Computed values

Si DB (N_3 back-bonds) with added H near the Si3N4/GaN(1-100) interface, 4.5 Å into the amorphous Si3N4 from interface 1 by r2SCAN meta-GGA (remark: one site in one model; a lower structure may be missing; not checked against measurements) → binding energy of H relative to an interstitial H 4.6 Å into the amorphous Si3N4, EF at the valence-band maximum of GaN (positive = bound) -2.85 eV, H passivation (binding) energy vs. interstitial H at 4.6 Å depth in amorphous Si3N4, EF − EV = Eg/2 in GaN, positive if bound -1.14 eV, E_bind(H) referenced to H interstitial 4.6 Å deep in a-Si3N4, EF = EC of GaN, positive for binding 1.23 eV